Al3Cu7 in C2/m, No. 12, (1 1 0)-oriented surface, 10.7-Å-thick slab by DFT-PBEsol -> electronic DOS in a window of about ±0.2 eV centered on the Fermi energy 0.332 states/eV per atom